Calculated properties

DFT (PBE) gives Sr₂HfZrO₆ in I4/m, tetragonal (remark: doubtful: the cell and its end members may not have kept one structure) a ΔE_mix vs. I4/mcm SrZrO₃ and I4/mcm SrHfO₃ of 0.099 meV/atom.